First-principles data

Zn3BeSe4 (space group P-43m), temperature: 300, grain: 20, mass of: Be, mass: 65.4 by Boltzmann equation in r2SCAN, with Be's mass set to 65.4 -> mean lattice thermal conductivity at 300 K by the Boltzmann equation in r2SCAN, with one element's mass changed 15.40 W/(m K), lattice thermal conductivity in its best direction at 300 K by the Boltzmann equation in r2SCAN, with one element's mass changed 15.40 W/(m K), lattice thermal conductivity in its worst direction at 300 K by the Boltzmann equation in r2SCAN, with one element's mass changed 15.40 W/(m K), ratio of the best direction's lattice thermal conductivity to the worst's at 300 K by the Boltzmann equation in r2SCAN, with one element's mass changed 1.00, mean lattice thermal conductivity with one isotope of each element at 300 K by the Boltzmann equation in r2SCAN, with one element's mass changed 16.25 W/(m K), mean width of the phonons, as a share of their frequency, at 300 K by the Boltzmann equation in r2SCAN, with one element's mass changed 0.72 %
calcite-type gallium borate (space group R-3c), temperature: 300, mass of: Ga, mass: 27.0 by Boltzmann equation in r2SCAN, with Ga's mass set to 27 -> mean lattice thermal conductivity at 300 K by the Boltzmann equation in r2SCAN, with one element's mass changed 28.08 W/(m K), lattice thermal conductivity in its best direction at 300 K by the Boltzmann equation in r2SCAN, with one element's mass changed 28.49 W/(m K), lattice thermal conductivity in its worst direction at 300 K by the Boltzmann equation in r2SCAN, with one element's mass changed 27.87 W/(m K), ratio of the best direction's lattice thermal conductivity to the worst's at 300 K by the Boltzmann equation in r2SCAN, with one element's mass changed 1.02, mean lattice thermal conductivity with one isotope of each element at 300 K by the Boltzmann equation in r2SCAN, with one element's mass changed 28.59 W/(m K), mean width of the phonons, as a share of their frequency, at 300 K by the Boltzmann equation in r2SCAN, with one element's mass changed 0.78 %
Ca2HfO4 (space group Pbam), temperature: 300, mass of: Ca, mass: 137.0 by Boltzmann equation in r2SCAN, with Ca's mass set to 137 -> mean lattice thermal conductivity at 300 K by the Boltzmann equation in r2SCAN, with one element's mass changed 7.93 W/(m K), lattice thermal conductivity in its best direction at 300 K by the Boltzmann equation in r2SCAN, with one element's mass changed 11.19 W/(m K), lattice thermal conductivity in its worst direction at 300 K by the Boltzmann equation in r2SCAN, with one element's mass changed 6.25 W/(m K), ratio of the best direction's lattice thermal conductivity to the worst's at 300 K by the Boltzmann equation in r2SCAN, with one element's mass changed 1.79, mean lattice thermal conductivity with one isotope of each element at 300 K by the Boltzmann equation in r2SCAN, with one element's mass changed 8.04 W/(m K), mean width of the phonons, as a share of their frequency, at 300 K by the Boltzmann equation in r2SCAN, with one element's mass changed 2.19 %
CdIn2GeN4 (space group I-42m), temperature: 300, mass of: N, mass: 100.0 by Boltzmann equation in r2SCAN+rVV10, with N's mass set to 100 -> mean lattice thermal conductivity at 300 K by the Boltzmann equation in r2SCAN, with one element's mass changed 22.06 W/(m K), lattice thermal conductivity in its best direction at 300 K by the Boltzmann equation in r2SCAN, with one element's mass changed 22.22 W/(m K), lattice thermal conductivity in its worst direction at 300 K by the Boltzmann equation in r2SCAN, with one element's mass changed 21.74 W/(m K), ratio of the best direction's lattice thermal conductivity to the worst's at 300 K by the Boltzmann equation in r2SCAN, with one element's mass changed 1.02, mean lattice thermal conductivity with one isotope of each element at 300 K by the Boltzmann equation in r2SCAN, with one element's mass changed 22.32 W/(m K), mean width of the phonons, as a share of their frequency, at 300 K by the Boltzmann equation in r2SCAN, with one element's mass changed 0.49 %
Ruddlesden–Popper Ba3Zr2O7, temperature: 300, mass of: Zr, mass: 178.5 by Boltzmann equation in r2SCAN, with Zr's mass set to 178.5 -> mean lattice thermal conductivity at 300 K by the Boltzmann equation in r2SCAN, with one element's mass changed 3.12 W/(m K), lattice thermal conductivity in its best direction at 300 K by the Boltzmann equation in r2SCAN, with one element's mass changed 3.67 W/(m K), lattice thermal conductivity in its worst direction at 300 K by the Boltzmann equation in r2SCAN, with one element's mass changed 2.01 W/(m K), ratio of the best direction's lattice thermal conductivity to the worst's at 300 K by the Boltzmann equation in r2SCAN, with one element's mass changed 1.83, mean lattice thermal conductivity with one isotope of each element at 300 K by the Boltzmann equation in r2SCAN, with one element's mass changed 3.13 W/(m K), mean width of the phonons, as a share of their frequency, at 300 K by the Boltzmann equation in r2SCAN, with one element's mass changed 4.05 %
Cd4ZnTe5 (space group R3m), temperature: 300, mass of: Zn, mass: 200.6 by Boltzmann equation in r2SCAN+rVV10, with Zn's mass set to 200.6 -> mean lattice thermal conductivity at 300 K by the Boltzmann equation in r2SCAN, with one element's mass changed 3.38 W/(m K), lattice thermal conductivity in its best direction at 300 K by the Boltzmann equation in r2SCAN, with one element's mass changed 3.45 W/(m K), lattice thermal conductivity in its worst direction at 300 K by the Boltzmann equation in r2SCAN, with one element's mass changed 3.23 W/(m K), ratio of the best direction's lattice thermal conductivity to the worst's at 300 K by the Boltzmann equation in r2SCAN, with one element's mass changed 1.07, mean lattice thermal conductivity with one isotope of each element at 300 K by the Boltzmann equation in r2SCAN, with one element's mass changed 3.43 W/(m K), mean width of the phonons, as a share of their frequency, at 300 K by the Boltzmann equation in r2SCAN, with one element's mass changed 2.71 %
Ti4GaAlN2 (space group P-6m2), temperature: 300, mass of: Ga, mass: 27.0 by Boltzmann equation in r2SCAN, with Ga's mass set to 27 (remark: without scattering by electrons; metallic, and in good metals electrons carry most of the heat; the lattice part leaves out scattering by electrons, so may be too high) -> mean lattice thermal conductivity at 300 K by the Boltzmann equation in r2SCAN, with one element's mass changed 28.01 W/(m K), lattice thermal conductivity in its best direction at 300 K by the Boltzmann equation in r2SCAN, with one element's mass changed 32.55 W/(m K), lattice thermal conductivity in its worst direction at 300 K by the Boltzmann equation in r2SCAN, with one element's mass changed 18.92 W/(m K), ratio of the best direction's lattice thermal conductivity to the worst's at 300 K by the Boltzmann equation in r2SCAN, with one element's mass changed 1.72, mean lattice thermal conductivity with one isotope of each element at 300 K by the Boltzmann equation in r2SCAN, with one element's mass changed 30.25 W/(m K), lattice thermal conductivity along a at 300 K by the Boltzmann equation in r2SCAN, with one element's mass changed 32.55 W/(m K)
ErSeI (space group Pmmn), temperature: 300, mass of: Se, mass: 127.6 by Boltzmann equation in r2SCAN+rVV10, with Se's mass set to 127.6 -> mean lattice thermal conductivity at 300 K by the Boltzmann equation in r2SCAN, with one element's mass changed 2.74 W/(m K), lattice thermal conductivity in its best direction at 300 K by the Boltzmann equation in r2SCAN, with one element's mass changed 4.18 W/(m K), lattice thermal conductivity in its worst direction at 300 K by the Boltzmann equation in r2SCAN, with one element's mass changed 0.51 W/(m K), ratio of the best direction's lattice thermal conductivity to the worst's at 300 K by the Boltzmann equation in r2SCAN, with one element's mass changed 8.14, mean lattice thermal conductivity with one isotope of each element at 300 K by the Boltzmann equation in r2SCAN, with one element's mass changed 2.77 W/(m K), mean width of the phonons, as a share of their frequency, at 300 K by the Boltzmann equation in r2SCAN, with one element's mass changed 1.49 %
karrooite (magnesium dititanate), temperature: 300, mass of: Mg, mass: 55.9 by Boltzmann equation in r2SCAN, with Mg's mass set to 55.9 -> mean lattice thermal conductivity at 300 K by the Boltzmann equation in r2SCAN, with one element's mass changed 8.92 W/(m K), lattice thermal conductivity in its best direction at 300 K by the Boltzmann equation in r2SCAN, with one element's mass changed 9.66 W/(m K), lattice thermal conductivity in its worst direction at 300 K by the Boltzmann equation in r2SCAN, with one element's mass changed 8.37 W/(m K), ratio of the best direction's lattice thermal conductivity to the worst's at 300 K by the Boltzmann equation in r2SCAN, with one element's mass changed 1.15, mean lattice thermal conductivity with one isotope of each element at 300 K by the Boltzmann equation in r2SCAN, with one element's mass changed 8.98 W/(m K), mean width of the phonons, as a share of their frequency, at 300 K by the Boltzmann equation in r2SCAN, with one element's mass changed 2.95 %
cadmium tin phosphide chalcopyrite, temperature: 300, mass of: Cd, mass: 56.2 by Boltzmann equation in r2SCAN+rVV10, with Cd's mass set to 56.2 -> mean lattice thermal conductivity at 300 K by the Boltzmann equation in r2SCAN, with one element's mass changed 24.21 W/(m K), lattice thermal conductivity in its best direction at 300 K by the Boltzmann equation in r2SCAN, with one element's mass changed 25.78 W/(m K), lattice thermal conductivity in its worst direction at 300 K by the Boltzmann equation in r2SCAN, with one element's mass changed 23.42 W/(m K), ratio of the best direction's lattice thermal conductivity to the worst's at 300 K by the Boltzmann equation in r2SCAN, with one element's mass changed 1.10, mean lattice thermal conductivity with one isotope of each element at 300 K by the Boltzmann equation in r2SCAN, with one element's mass changed 25.86 W/(m K), mean width of the phonons, as a share of their frequency, at 300 K by the Boltzmann equation in r2SCAN, with one element's mass changed 0.50 %
rock-salt barium telluride, temperature: 300, mass of: Ba, mass: 300.0 by Boltzmann equation in r2SCAN, with Ba's mass set to 300 -> mean lattice thermal conductivity at 300 K by the Boltzmann equation in r2SCAN, with one element's mass changed 4.26 W/(m K), lattice thermal conductivity in its best direction at 300 K by the Boltzmann equation in r2SCAN, with one element's mass changed 4.26 W/(m K), lattice thermal conductivity in its worst direction at 300 K by the Boltzmann equation in r2SCAN, with one element's mass changed 4.26 W/(m K), ratio of the best direction's lattice thermal conductivity to the worst's at 300 K by the Boltzmann equation in r2SCAN, with one element's mass changed 1.00, mean lattice thermal conductivity with one isotope of each element at 300 K by the Boltzmann equation in r2SCAN, with one element's mass changed 4.30 W/(m K), mean width of the phonons, as a share of their frequency, at 300 K by the Boltzmann equation in r2SCAN, with one element's mass changed 1.20 %
OsGe (space group P213), temperature: 300, mass of: Os, mass: 101.1 by Boltzmann equation in r2SCAN, with Os's mass set to 101.1 -> mean lattice thermal conductivity at 300 K by the Boltzmann equation in r2SCAN, with one element's mass changed 10.84 W/(m K), lattice thermal conductivity in its best direction at 300 K by the Boltzmann equation in r2SCAN, with one element's mass changed 10.84 W/(m K), lattice thermal conductivity in its worst direction at 300 K by the Boltzmann equation in r2SCAN, with one element's mass changed 10.84 W/(m K), ratio of the best direction's lattice thermal conductivity to the worst's at 300 K by the Boltzmann equation in r2SCAN, with one element's mass changed 1.00, mean lattice thermal conductivity with one isotope of each element at 300 K by the Boltzmann equation in r2SCAN, with one element's mass changed 11.09 W/(m K), mean width of the phonons, as a share of their frequency, at 300 K by the Boltzmann equation in r2SCAN, with one element's mass changed 0.74 %
AlSiS (space group R-3m), temperature: 300, mass of: S, mass: 79.0 by Boltzmann equation in r2SCAN+D4, with S's mass set to 79 -> mean lattice thermal conductivity at 300 K by the Boltzmann equation in r2SCAN, with one element's mass changed 27.26 W/(m K), lattice thermal conductivity in its best direction at 300 K by the Boltzmann equation in r2SCAN, with one element's mass changed 39.74 W/(m K), lattice thermal conductivity in its worst direction at 300 K by the Boltzmann equation in r2SCAN, with one element's mass changed 2.30 W/(m K), ratio of the best direction's lattice thermal conductivity to the worst's at 300 K by the Boltzmann equation in r2SCAN, with one element's mass changed 17.28, mean lattice thermal conductivity with one isotope of each element at 300 K by the Boltzmann equation in r2SCAN, with one element's mass changed 28.32 W/(m K), mean width of the phonons, as a share of their frequency, at 300 K by the Boltzmann equation in r2SCAN, with one element's mass changed 0.56 %
GaGeO3 (space group P-31m), temperature: 300, mass of: Ga, mass: 114.8 by Boltzmann equation in r2SCAN, with Ga's mass set to 114.8 -> mean lattice thermal conductivity at 300 K by the Boltzmann equation in r2SCAN, with one element's mass changed 30.14 W/(m K), lattice thermal conductivity in its best direction at 300 K by the Boltzmann equation in r2SCAN, with one element's mass changed 36.01 W/(m K), lattice thermal conductivity in its worst direction at 300 K by the Boltzmann equation in r2SCAN, with one element's mass changed 18.41 W/(m K), ratio of the best direction's lattice thermal conductivity to the worst's at 300 K by the Boltzmann equation in r2SCAN, with one element's mass changed 1.96, mean lattice thermal conductivity with one isotope of each element at 300 K by the Boltzmann equation in r2SCAN, with one element's mass changed 30.80 W/(m K), mean width of the phonons, as a share of their frequency, at 300 K by the Boltzmann equation in r2SCAN, with one element's mass changed 0.92 %
AgMgInTe3 (space group Cm), temperature: 300, mass of: Ag, mass: 63.5 by Boltzmann equation in r2SCAN+rVV10, with Ag's mass set to 63.5 -> mean lattice thermal conductivity at 300 K by the Boltzmann equation in r2SCAN, with one element's mass changed 2.15 W/(m K), lattice thermal conductivity in its best direction at 300 K by the Boltzmann equation in r2SCAN, with one element's mass changed 2.44 W/(m K), lattice thermal conductivity in its worst direction at 300 K by the Boltzmann equation in r2SCAN, with one element's mass changed 1.96 W/(m K), ratio of the best direction's lattice thermal conductivity to the worst's at 300 K by the Boltzmann equation in r2SCAN, with one element's mass changed 1.25, mean lattice thermal conductivity with one isotope of each element at 300 K by the Boltzmann equation in r2SCAN, with one element's mass changed 2.16 W/(m K), mean width of the phonons, as a share of their frequency, at 300 K by the Boltzmann equation in r2SCAN, with one element's mass changed 2.78 %
Ga2BiP (space group I-42d), temperature: 300, mass of: Bi, mass: 70.0 by Boltzmann equation in r2SCAN+rVV10, with Bi's mass set to 70 -> mean lattice thermal conductivity at 300 K by the Boltzmann equation in r2SCAN, with one element's mass changed 19.80 W/(m K), lattice thermal conductivity in its best direction at 300 K by the Boltzmann equation in r2SCAN, with one element's mass changed 20.22 W/(m K), lattice thermal conductivity in its worst direction at 300 K by the Boltzmann equation in r2SCAN, with one element's mass changed 18.95 W/(m K), ratio of the best direction's lattice thermal conductivity to the worst's at 300 K by the Boltzmann equation in r2SCAN, with one element's mass changed 1.07, mean lattice thermal conductivity with one isotope of each element at 300 K by the Boltzmann equation in r2SCAN, with one element's mass changed 20.13 W/(m K), mean width of the phonons, as a share of their frequency, at 300 K by the Boltzmann equation in r2SCAN, with one element's mass changed 0.80 %
BaW2O4(PO4)2 (space group P21/c), temperature: 300, mass of: W, mass: 96.0 by Boltzmann equation in r2SCAN, with W's mass set to 96 -> mean lattice thermal conductivity at 300 K by the Boltzmann equation in r2SCAN, with one element's mass changed 2.66 W/(m K), lattice thermal conductivity in its best direction at 300 K by the Boltzmann equation in r2SCAN, with one element's mass changed 3.93 W/(m K), lattice thermal conductivity in its worst direction at 300 K by the Boltzmann equation in r2SCAN, with one element's mass changed 1.96 W/(m K), ratio of the best direction's lattice thermal conductivity to the worst's at 300 K by the Boltzmann equation in r2SCAN, with one element's mass changed 2.01, mean lattice thermal conductivity with one isotope of each element at 300 K by the Boltzmann equation in r2SCAN, with one element's mass changed 2.67 W/(m K), mean width of the phonons, as a share of their frequency, at 300 K by the Boltzmann equation in r2SCAN, with one element's mass changed 1.68 %
spinel zinc aluminum selenide, temperature: 300, mass of: Zn, mass: 161.0 by Boltzmann equation in r2SCAN, with Zn's mass set to 161 -> mean lattice thermal conductivity at 300 K by the Boltzmann equation in r2SCAN, with one element's mass changed 6.11 W/(m K), lattice thermal conductivity in its best direction at 300 K by the Boltzmann equation in r2SCAN, with one element's mass changed 6.11 W/(m K), lattice thermal conductivity in its worst direction at 300 K by the Boltzmann equation in r2SCAN, with one element's mass changed 6.11 W/(m K), ratio of the best direction's lattice thermal conductivity to the worst's at 300 K by the Boltzmann equation in r2SCAN, with one element's mass changed 1.00, mean lattice thermal conductivity with one isotope of each element at 300 K by the Boltzmann equation in r2SCAN, with one element's mass changed 6.25 W/(m K), mean width of the phonons, as a share of their frequency, at 300 K by the Boltzmann equation in r2SCAN, with one element's mass changed 1.78 %
NaTa3O8 (space group P21/c), temperature: 300, mass of: Na, mass: 6.9 by Boltzmann equation in r2SCAN, with Na's mass set to 6.9 -> mean lattice thermal conductivity at 300 K by the Boltzmann equation in r2SCAN, with one element's mass changed 3.92 W/(m K), lattice thermal conductivity in its best direction at 300 K by the Boltzmann equation in r2SCAN, with one element's mass changed 5.40 W/(m K), lattice thermal conductivity in its worst direction at 300 K by the Boltzmann equation in r2SCAN, with one element's mass changed 2.82 W/(m K), ratio of the best direction's lattice thermal conductivity to the worst's at 300 K by the Boltzmann equation in r2SCAN, with one element's mass changed 1.92, mean lattice thermal conductivity with one isotope of each element at 300 K by the Boltzmann equation in r2SCAN, with one element's mass changed 3.93 W/(m K), mean width of the phonons, as a share of their frequency, at 300 K by the Boltzmann equation in r2SCAN, with one element's mass changed 1.91 %
LiLuTeS (space group P3m1), temperature: 300, mass of: Li, mass: 107.9 by Boltzmann equation in r2SCAN+rVV10, with Li's mass set to 107.9 -> mean lattice thermal conductivity at 300 K by the Boltzmann equation in r2SCAN, with one element's mass changed 3.43 W/(m K), lattice thermal conductivity in its best direction at 300 K by the Boltzmann equation in r2SCAN, with one element's mass changed 4.13 W/(m K), lattice thermal conductivity in its worst direction at 300 K by the Boltzmann equation in r2SCAN, with one element's mass changed 2.03 W/(m K), ratio of the best direction's lattice thermal conductivity to the worst's at 300 K by the Boltzmann equation in r2SCAN, with one element's mass changed 2.03, mean lattice thermal conductivity with one isotope of each element at 300 K by the Boltzmann equation in r2SCAN, with one element's mass changed 3.50 W/(m K), mean width of the phonons, as a share of their frequency, at 300 K by the Boltzmann equation in r2SCAN, with one element's mass changed 1.91 %
pyrochlore lanthanum hafnate (space group Fd-3m), temperature: 300, mass of: La, mass: 88.9 by Boltzmann equation in r2SCAN, with La's mass set to 88.9 -> mean lattice thermal conductivity at 300 K by the Boltzmann equation in r2SCAN, with one element's mass changed 3.55 W/(m K), lattice thermal conductivity in its best direction at 300 K by the Boltzmann equation in r2SCAN, with one element's mass changed 3.55 W/(m K), lattice thermal conductivity in its worst direction at 300 K by the Boltzmann equation in r2SCAN, with one element's mass changed 3.55 W/(m K), ratio of the best direction's lattice thermal conductivity to the worst's at 300 K by the Boltzmann equation in r2SCAN, with one element's mass changed 1.00, mean lattice thermal conductivity with one isotope of each element at 300 K by the Boltzmann equation in r2SCAN, with one element's mass changed 3.55 W/(m K), mean width of the phonons, as a share of their frequency, at 300 K by the Boltzmann equation in r2SCAN, with one element's mass changed 3.98 %
Mg2AsN3 (space group Cmc21), temperature: 300, mass of: As, mass: 31.0 by Boltzmann equation in r2SCAN, with As's mass set to 31 -> mean lattice thermal conductivity at 300 K by the Boltzmann equation in r2SCAN, with one element's mass changed 47.59 W/(m K), lattice thermal conductivity in its best direction at 300 K by the Boltzmann equation in r2SCAN, with one element's mass changed 53.92 W/(m K), lattice thermal conductivity in its worst direction at 300 K by the Boltzmann equation in r2SCAN, with one element's mass changed 41.22 W/(m K), ratio of the best direction's lattice thermal conductivity to the worst's at 300 K by the Boltzmann equation in r2SCAN, with one element's mass changed 1.31, mean lattice thermal conductivity with one isotope of each element at 300 K by the Boltzmann equation in r2SCAN, with one element's mass changed 49.92 W/(m K), mean width of the phonons, as a share of their frequency, at 300 K by the Boltzmann equation in r2SCAN, with one element's mass changed 0.57 %
Cu2HgSiSe3S (space group Cm), temperature: 300, mass of: Se, mass: 127.6 by Boltzmann equation in r2SCAN+rVV10, with Se's mass set to 127.6 -> mean lattice thermal conductivity at 300 K by the Boltzmann equation in r2SCAN, with one element's mass changed 1.33 W/(m K), lattice thermal conductivity in its best direction at 300 K by the Boltzmann equation in r2SCAN, with one element's mass changed 1.49 W/(m K), lattice thermal conductivity in its worst direction at 300 K by the Boltzmann equation in r2SCAN, with one element's mass changed 1.05 W/(m K), ratio of the best direction's lattice thermal conductivity to the worst's at 300 K by the Boltzmann equation in r2SCAN, with one element's mass changed 1.42, mean lattice thermal conductivity with one isotope of each element at 300 K by the Boltzmann equation in r2SCAN, with one element's mass changed 1.34 W/(m K), mean width of the phonons, as a share of their frequency, at 300 K by the Boltzmann equation in r2SCAN, with one element's mass changed 3.60 %
MgHgZn2Se4 (space group I-42m), temperature: 300, mass of: Hg, mass: 112.4 by Boltzmann equation in r2SCAN+rVV10, with Hg's mass set to 112.4 -> mean lattice thermal conductivity at 300 K by the Boltzmann equation in r2SCAN, with one element's mass changed 2.90 W/(m K), lattice thermal conductivity in its best direction at 300 K by the Boltzmann equation in r2SCAN, with one element's mass changed 3.13 W/(m K), lattice thermal conductivity in its worst direction at 300 K by the Boltzmann equation in r2SCAN, with one element's mass changed 2.43 W/(m K), ratio of the best direction's lattice thermal conductivity to the worst's at 300 K by the Boltzmann equation in r2SCAN, with one element's mass changed 1.29, mean lattice thermal conductivity with one isotope of each element at 300 K by the Boltzmann equation in r2SCAN, with one element's mass changed 2.95 W/(m K), mean width of the phonons, as a share of their frequency, at 300 K by the Boltzmann equation in r2SCAN, with one element's mass changed 2.04 %
Mg4ZnSe5 (space group Cmc21), temperature: 300, mass of: Zn, mass: 24.3 by Boltzmann equation in r2SCAN+rVV10, with Zn's mass set to 24.3 -> mean lattice thermal conductivity at 300 K by the Boltzmann equation in r2SCAN, with one element's mass changed 13.96 W/(m K), lattice thermal conductivity in its best direction at 300 K by the Boltzmann equation in r2SCAN, with one element's mass changed 16.16 W/(m K), lattice thermal conductivity in its worst direction at 300 K by the Boltzmann equation in r2SCAN, with one element's mass changed 11.97 W/(m K), ratio of the best direction's lattice thermal conductivity to the worst's at 300 K by the Boltzmann equation in r2SCAN, with one element's mass changed 1.35, mean lattice thermal conductivity with one isotope of each element at 300 K by the Boltzmann equation in r2SCAN, with one element's mass changed 14.82 W/(m K), mean width of the phonons, as a share of their frequency, at 300 K by the Boltzmann equation in r2SCAN, with one element's mass changed 0.76 %
Cu2GaBSe4 (space group I-4), temperature: 300, mass of: Cu, mass: 107.9 by Boltzmann equation in r2SCAN, with Cu's mass set to 107.9 -> mean lattice thermal conductivity at 300 K by the Boltzmann equation in r2SCAN, with one element's mass changed 3.84 W/(m K), lattice thermal conductivity in its best direction at 300 K by the Boltzmann equation in r2SCAN, with one element's mass changed 3.93 W/(m K), lattice thermal conductivity in its worst direction at 300 K by the Boltzmann equation in r2SCAN, with one element's mass changed 3.79 W/(m K), ratio of the best direction's lattice thermal conductivity to the worst's at 300 K by the Boltzmann equation in r2SCAN, with one element's mass changed 1.04, mean lattice thermal conductivity with one isotope of each element at 300 K by the Boltzmann equation in r2SCAN, with one element's mass changed 3.91 W/(m K), mean width of the phonons, as a share of their frequency, at 300 K by the Boltzmann equation in r2SCAN, with one element's mass changed 2.30 %
In3AsSe6 (space group P-1), temperature: 300, grain: 20, mass of: Se, mass: 127.6 by Boltzmann equation in r2SCAN+rVV10, with Se's mass set to 127.6 -> mean lattice thermal conductivity at 300 K by the Boltzmann equation in r2SCAN, with one element's mass changed 0.80 W/(m K), lattice thermal conductivity in its best direction at 300 K by the Boltzmann equation in r2SCAN, with one element's mass changed 1.18 W/(m K), lattice thermal conductivity in its worst direction at 300 K by the Boltzmann equation in r2SCAN, with one element's mass changed 0.52 W/(m K), ratio of the best direction's lattice thermal conductivity to the worst's at 300 K by the Boltzmann equation in r2SCAN, with one element's mass changed 2.27, mean lattice thermal conductivity with one isotope of each element at 300 K by the Boltzmann equation in r2SCAN, with one element's mass changed 0.81 W/(m K), mean width of the phonons, as a share of their frequency, at 300 K by the Boltzmann equation in r2SCAN, with one element's mass changed 3.64 %
LuZnAsO (space group P4/nmm), temperature: 300, mass of: Lu, mass: 65.4 by Boltzmann equation in r2SCAN, with Lu's mass set to 65.4 -> mean lattice thermal conductivity at 300 K by the Boltzmann equation in r2SCAN, with one element's mass changed 4.70 W/(m K), lattice thermal conductivity in its best direction at 300 K by the Boltzmann equation in r2SCAN, with one element's mass changed 5.67 W/(m K), lattice thermal conductivity in its worst direction at 300 K by the Boltzmann equation in r2SCAN, with one element's mass changed 2.76 W/(m K), ratio of the best direction's lattice thermal conductivity to the worst's at 300 K by the Boltzmann equation in r2SCAN, with one element's mass changed 2.06, mean lattice thermal conductivity with one isotope of each element at 300 K by the Boltzmann equation in r2SCAN, with one element's mass changed 4.72 W/(m K), mean width of the phonons, as a share of their frequency, at 300 K by the Boltzmann equation in r2SCAN, with one element's mass changed 2.99 %
ZnIn3AsSe4 (space group P1), temperature: 300, mass of: Zn, mass: 300.0 by Boltzmann equation in r2SCAN, with Zn's mass set to 300 -> mean lattice thermal conductivity at 300 K by the Boltzmann equation in r2SCAN, with one element's mass changed 3.67 W/(m K), lattice thermal conductivity in its best direction at 300 K by the Boltzmann equation in r2SCAN, with one element's mass changed 4.01 W/(m K), lattice thermal conductivity in its worst direction at 300 K by the Boltzmann equation in r2SCAN, with one element's mass changed 3.23 W/(m K), ratio of the best direction's lattice thermal conductivity to the worst's at 300 K by the Boltzmann equation in r2SCAN, with one element's mass changed 1.24, mean lattice thermal conductivity with one isotope of each element at 300 K by the Boltzmann equation in r2SCAN, with one element's mass changed 3.78 W/(m K), mean width of the phonons, as a share of their frequency, at 300 K by the Boltzmann equation in r2SCAN, with one element's mass changed 1.11 %
SiTeS (space group P21/c), temperature: 300, mass of: Si, mass: 72.6 by Boltzmann equation in r2SCAN+D4, with Si's mass set to 72.6 -> mean lattice thermal conductivity at 300 K by the Boltzmann equation in r2SCAN, with one element's mass changed 1.68 W/(m K), lattice thermal conductivity in its best direction at 300 K by the Boltzmann equation in r2SCAN, with one element's mass changed 2.91 W/(m K), lattice thermal conductivity in its worst direction at 300 K by the Boltzmann equation in r2SCAN, with one element's mass changed 0.62 W/(m K), ratio of the best direction's lattice thermal conductivity to the worst's at 300 K by the Boltzmann equation in r2SCAN, with one element's mass changed 4.70, mean lattice thermal conductivity with one isotope of each element at 300 K by the Boltzmann equation in r2SCAN, with one element's mass changed 1.71 W/(m K), mean width of the phonons, as a share of their frequency, at 300 K by the Boltzmann equation in r2SCAN, with one element's mass changed 1.37 %
Ba2MnS3 (space group Pnma), temperature: 300, mass of: S, mass: 127.6 by Boltzmann equation in r2SCAN+rVV10, with S's mass set to 127.6 (remark: without scattering by spins) -> mean lattice thermal conductivity at 300 K by the Boltzmann equation in r2SCAN, with one element's mass changed 1.99 W/(m K), lattice thermal conductivity in its best direction at 300 K by the Boltzmann equation in r2SCAN, with one element's mass changed 2.89 W/(m K), lattice thermal conductivity in its worst direction at 300 K by the Boltzmann equation in r2SCAN, with one element's mass changed 1.46 W/(m K), ratio of the best direction's lattice thermal conductivity to the worst's at 300 K by the Boltzmann equation in r2SCAN, with one element's mass changed 1.98, mean lattice thermal conductivity with one isotope of each element at 300 K by the Boltzmann equation in r2SCAN, with one element's mass changed 2.01 W/(m K), lattice thermal conductivity along a at 300 K by the Boltzmann equation in r2SCAN, with one element's mass changed 1.62 W/(m K)
MgCdS2 (space group Pmn21), temperature: 300, mass of: S, mass: 79.0 by Boltzmann equation in r2SCAN+rVV10, with S's mass set to 79 -> mean lattice thermal conductivity at 300 K by the Boltzmann equation in r2SCAN, with one element's mass changed 6.68 W/(m K), lattice thermal conductivity in its best direction at 300 K by the Boltzmann equation in r2SCAN, with one element's mass changed 8.01 W/(m K), lattice thermal conductivity in its worst direction at 300 K by the Boltzmann equation in r2SCAN, with one element's mass changed 5.75 W/(m K), ratio of the best direction's lattice thermal conductivity to the worst's at 300 K by the Boltzmann equation in r2SCAN, with one element's mass changed 1.39, mean lattice thermal conductivity with one isotope of each element at 300 K by the Boltzmann equation in r2SCAN, with one element's mass changed 6.81 W/(m K), mean width of the phonons, as a share of their frequency, at 300 K by the Boltzmann equation in r2SCAN, with one element's mass changed 1.10 %